With r2SCAN, we obtain for AgMnIn4S8 (silver manganese indium sulfide) (R3m) (600 K) (remark: metallic, and in good metals electrons carry most of the heat; the lattice part leaves out scattering by electrons, so may be too high) a lattice thermal conductivity (a) of 1.2 W/(m K), a lattice thermal conductivity (b) of 1.2 W/(m K) and a lattice thermal conductivity (c) of 1.1 W/(m K).
With r2SCAN, we obtain for ordered GaSb0.5P0.5 (I-42d) (300 K) a lattice thermal conductivity of 28 W/(m K), an isotopically pure lattice thermal conductivity of 29 W/(m K), a lattice thermal conductivity in 100 nm grains of 8.6 W/(m K), a lattice thermal diffusivity of 18 mm²/s, an isochoric heat capacity of 1.57 MJ/(m³ K) and a heat capacity weighted anharmonic linewidth percent of frequency of 0.50.
With r²SCAN+U, we obtain for MgCoFe4O8 (magnesium cobalt iron oxide) (R3m) (600 K) a lattice thermal conductivity of 8.4 W/(m K), an isotopically pure lattice thermal conductivity of 8.5 W/(m K), a lattice thermal conductivity in 100 nm grains of 5.3 W/(m K), a lattice thermal diffusivity of 2.3 mm²/s, an isochoric heat capacity of 3.62 MJ/(m³ K) and a heat capacity weighted anharmonic linewidth percent of frequency of 3.8.
With r²SCAN+rVV10, we obtain for SrCuInTe3 (strontium copper indium telluride) (P21/m) (300 K) a lattice thermal conductivity (a) of 0.82 W/(m K), a lattice thermal conductivity (b) of 1.4 W/(m K) and a lattice thermal conductivity (c) of 0.85 W/(m K).
Calculations on Al5C3N (P63/mmc) (at 300 K) with r2SCAN yield a lattice thermal conductivity of 17 W/(m K), an isotopically pure lattice thermal conductivity of 17 W/(m K), a lattice thermal conductivity in 100 nm grains of 11 W/(m K), a lattice thermal diffusivity of 6.9 mm²/s, an isochoric heat capacity of 2.43 MJ/(m³ K) and a heat capacity weighted anharmonic linewidth percent of frequency of 1.8.
With r²SCAN+U+rVV10, we obtain for MoCl3 (molybdenum chloride) (P-31c) (600 K) a lattice thermal conductivity of 1.7 W/(m K), an isotopically pure lattice thermal conductivity of 1.7 W/(m K), a lattice thermal conductivity in 100 nm grains of 1.5 W/(m K), a lattice thermal diffusivity of 1.0 mm²/s, an isochoric heat capacity of 1.67 MJ/(m³ K) and a heat capacity weighted anharmonic linewidth percent of frequency of 2.9.
With r2SCAN, we obtain for Zr2Pd2GaBi intermetallic (I-42d) (600 K) a lattice thermal conductivity of 3.6 W/(m K), an isotopically pure lattice thermal conductivity of 3.6 W/(m K), a lattice thermal conductivity in 100 nm grains of 2.3 W/(m K), a lattice thermal diffusivity of 1.8 mm²/s, an isochoric heat capacity of 1.94 MJ/(m³ K) and a heat capacity weighted anharmonic linewidth percent of frequency of 1.3.
With r2SCAN, we obtain for AgAlGe2O6 (C2/c) (300 K) a lattice thermal conductivity (a) of 1.6 W/(m K), a lattice thermal conductivity (b) of 1.2 W/(m K) and a lattice thermal conductivity (c) of 1.8 W/(m K).
With r2SCAN, we obtain for LiN3Si2 (Cmc21) (300 K) a lattice thermal conductivity (a) of 50 W/(m K), a lattice thermal conductivity (b) of 70 W/(m K) and a lattice thermal conductivity (c) of 67 W/(m K).
Calculations on YAB (Al3B4O12Y) (R32) (300 K) with r2SCAN yield a lattice thermal conductivity of 10 W/(m K), an isotopically pure lattice thermal conductivity of 10 W/(m K), a lattice thermal conductivity in 100 nm grains of 7.6 W/(m K), a lattice thermal diffusivity of 3.9 mm²/s, an isochoric heat capacity of 2.69 MJ/(m³ K) and a heat capacity weighted anharmonic linewidth percent of frequency of 1.0. When Al3B4O12Y (R32) is measured, the thermal conductivity is 11.891 W/(m K) (single crystal, along a).
Calculations on AuFrS3Si (C2/m) (600 K) with r²SCAN+rVV10 yield a lattice thermal conductivity (a) of 0.37 W/(m K), a lattice thermal conductivity (b) of 0.37 W/(m K) and a lattice thermal conductivity (c) of 0.58 W/(m K).
With r2SCAN, we obtain for O6RuTe2 (P21/c) (300 K) a lattice thermal conductivity (a) of 7.0 W/(m K), a lattice thermal conductivity (b) of 2.9 W/(m K) and a lattice thermal conductivity (c) of 4.5 W/(m K).